Simulation summary

MoO(HSO$_{4}$)(SO$_{4}$) (#14); r²SCAN+U+rVV10; electrons per atom (filled shells, Mo 4d) 3.6; band centre from the valence band top (filled shells, Mo 4d) -4.04 eV; electrons per atom (filled shells, H 1s) 0.4; band centre from the valence band top (filled shells, H 1s) -9.01 eV; electrons per atom (filled shells, S 3p) 1.2; band centre from the valence band top (filled shells, S 3p) -6.75 eV
Zr$_{2}$Co (#62); r2SCAN meta-GGA; colour CIELAB (L*) 78; colour CIELAB (a*) 0.00; colour CIELAB (b*) -4; colour CIELAB (C*) 4
Ca$_{2}$IrGa (#160); r²SCAN+rVV10; interband ε2 (0.5 eV) 76; interband ε2 (0.75 eV) 44; interband ε2 (1 eV) 15; interband ε2 (1.25 eV) 7.0; interband ε2 (1.5 eV) 6.4; interband ε2 (2 eV) 13
Sr6N3Br2F (P-3m1); r2SCAN meta-GGA; calculated least direct gap 2.27 eV
Pd8Zn2In (C2/m); r2SCAN meta-GGA; states at the Fermi level per eV per atom of its element (Pd 4d) 0.31; states at the Fermi level per eV per atom of its element (Zn 3d) 0.006; states at the Fermi level per eV per atom of its element (In 5s) 0.075; states at the Fermi level per eV per atom of its element (In 5p) 0.32
Li$_{10}$PbSi$_{2}$O$_{10}$ (#12); r2SCAN meta-GGA; mean Bader basin volume (Li) 3.0 Å³; mean Bader basin volume (Pb) 24.2 Å³; mean Bader basin volume (Si) 2.8 Å³; mean Bader basin volume (O) 16.7 Å³
C16H14N2OS (P21); r²SCAN+rVV10 shifted to the HSE06 gap; refractive index at long wavelengths 1.85; electronic permittivity 3.43; refractive index at 589 nm 1.97; birefringence at long wavelengths 0.253; birefringence at 589 nm 0.422; onset of direct absorption at 1 per μm 2.65 eV
K2CaHgF6 (P21/c); HSE06 hybrid DFT; calculated band gap 5.31 eV
Rb2BaBi2O7 (I4/mmm); r2SCAN meta-GGA; colour CIELAB (L*) 44; colour CIELAB (a*) 4; colour CIELAB (b*) -2; colour CIELAB (C*) 4
TaRuSb (F-43m); r²SCAN+SOC; valence spin splitting 25 meV; valence spin splitting coefficient α 0.34 eV Å; conduction spin splitting 0.00 meV; conduction spin splitting coefficient α 0.06 eV Å
Ag$_{3}$SF (#12); r2SCAN meta-GGA; nearest neighbours (Ag–F) 2.18 Å; nearest neighbours (Ag–S) 2.42 Å
Eu$_{2}$O$_{2}$Te (#139); r2SCAN meta-GGA; sizes of spin moments (with spin-orbit coupling, Eu) 6.09 μB; sizes of spin moments (with spin-orbit coupling, Te) 0.13 μB; net spin moment (with spin-orbit coupling) 12.32 μB per formula unit
C$_{5}$H$_{16}$Cl$_{2}$O$_{9}$P$_{2}$Zn (#2); r²SCAN+rVV10; mean electron mass 20.00 electron masses
NH4Fe(HCO2)Cl2 (C2/c); r²SCAN+U+rVV10; field gradient Vzz (C) 4.37 ×10²¹ V/m²; field gradient's asymmetry (C) 0.68; field gradient Vzz (O) -11.3 ×10²¹ V/m²; field gradient's asymmetry (O) 0.74; quadrupole coupling size (O) 7.00 MHz; highest NQR line (O) 1.93 MHz
Y$_{3}$PdAg$_{2}$In$_{3}$ (#189); r2SCAN meta-GGA; electrons per atom (filled shells, Y 4d) 2.0; band centre from the Fermi level (filled shells, Y 4d) -2.04 eV; electrons per atom (filled shells, Pd 4d) 9.3; band centre from the Fermi level (filled shells, Pd 4d) -3.28 eV; electrons per atom (filled shells, Ag 4d) 9.7; band centre from the Fermi level (filled shells, Ag 4d) -5.38 eV
Sr$_{3}$Ga$_{5}$ (#63); r2SCAN meta-GGA; electrons per atom (filled shells, Ga 4s) 1.3; band centre from the Fermi level (filled shells, Ga 4s) -6.10 eV; electrons per atom (filled shells, Ga 4p) 2.5; band centre from the Fermi level (filled shells, Ga 4p) -2.17 eV